First-principles data

YAlGeO5 (C2/c) by r2SCAN => ΔE$_f$ -2.95 eV/atom